[r²SCAN+rVV10] C₁₄H₉LaN₂O₁₀ (P-1, No. 2): Bader volume averaged over N sites = 13.2 Å³, Bader volume averaged over H sites = 3.3 Å³, Bader volume averaged over La sites = 18.0 Å³, Bader volume averaged over C sites = 7.8 Å³, Bader volume averaged over O sites = 16.3 Å³
[r2SCAN meta-GGA] PtCoMn₂N (P4/mmm, No. 123): Bader volume averaged over Mn sites = 9.6 Å³, Bader volume averaged over Co sites = 10.2 Å³, Bader volume averaged over Pt sites = 21.7 Å³, Bader volume averaged over N sites = 9.0 Å³
[r²SCAN+rVV10] K₈HI₄Br₃ (R-3m, No. 166): Bader volume averaged over K sites = 23.1 Å³, Bader volume averaged over H sites = 31.6 Å³, Bader volume averaged over I sites = 60.1 Å³, Bader volume averaged over Br sites = 48.6 Å³
[r2SCAN meta-GGA] AuLaO₂ (P6₃/mmc, No. 194): Bader volume averaged over La sites = 19.4 Å³, Bader volume averaged over Au sites = 30.1 Å³, Bader volume averaged over O sites = 14.0 Å³
[r2SCAN meta-GGA] PtRhMg (Imma, No. 74): Bader volume averaged over Mg sites = 6.1 Å³, Bader volume averaged over Pt sites = 23.1 Å³, Bader volume averaged over Rh sites = 20.2 Å³
[r2SCAN meta-GGA] In₂Ag₂Sc₂La (R-3m, No. 166): Bader volume averaged over La sites = 27.2 Å³, Bader volume averaged over Sc sites = 12.9 Å³, Bader volume averaged over Ag sites = 26.1 Å³, Bader volume averaged over In sites = 32.4 Å³
[r²SCAN+rVV10] ScLiCs₂As₂ (Ibam, No. 72): Bader volume averaged over Cs sites = 38.6 Å³, Bader volume averaged over Li sites = 4.2 Å³, Bader volume averaged over Sc sites = 12.6 Å³, Bader volume averaged over As sites = 45.3 Å³
[r²SCAN+rVV10] Ba2BS6 (P21/c): Bader volume averaged over Ba sites = 26.6 Å³, Bader volume averaged over B sites = 4.1 Å³, Bader volume averaged over S sites = 28.1 Å³
[r2SCAN meta-GGA] NiY₃Si₃ (C2/m, No. 12): Bader volume averaged over Y sites = 16.1 Å³, Bader volume averaged over Ni sites = 16.6 Å³, Bader volume averaged over Si sites = 24.4 Å³
[r²SCAN+U] KMoS₂O₈ (P-3, No. 147): Bader volume averaged over K sites = 20.6 Å³, Bader volume averaged over Mo sites = 12.6 Å³, Bader volume averaged over S sites = 3.5 Å³, Bader volume averaged over O sites = 15.7 Å³
[r2SCAN meta-GGA] InNi₂Mg₂ (Immm, No. 71): Bader volume averaged over Mg sites = 6.3 Å³, Bader volume averaged over Ni sites = 22.4 Å³, Bader volume averaged over In sites = 24.7 Å³
[r2SCAN meta-GGA] quaternary Heusler SnCoFeTi: Bader volume averaged over Ti sites = 10.0 Å³, Bader volume averaged over Fe sites = 14.1 Å³, Bader volume averaged over Co sites = 14.1 Å³, Bader volume averaged over Sn sites = 17.9 Å³
[r²SCAN+rVV10] InCd₂Rb₂Cl₇ (I4/mmm, No. 139): Bader volume averaged over Rb sites = 29.1 Å³, Bader volume averaged over Cd sites = 15.0 Å³, Bader volume averaged over In sites = 32.1 Å³, Bader volume averaged over Cl sites = 31.6 Å³
[r2SCAN meta-GGA] Au₁₁CaGe (C2/m, No. 12): Bader volume averaged over Ca sites = 14.4 Å³, Bader volume averaged over Au sites = 19.9 Å³, Bader volume averaged over Ge sites = 14.3 Å³
[r²SCAN+rVV10] IrNiSr₂Ge₂ (Ibam, No. 72): Bader volume averaged over Sr sites = 25.4 Å³, Bader volume averaged over Ni sites = 14.0 Å³, Bader volume averaged over Ir sites = 21.7 Å³, Bader volume averaged over Ge sites = 29.3 Å³
[r2SCAN meta-GGA] RuCo₂Hf₃ (P4/mmm, No. 123): Bader volume averaged over Hf sites = 13.7 Å³, Bader volume averaged over Co sites = 17.7 Å³, Bader volume averaged over Ru sites = 21.0 Å³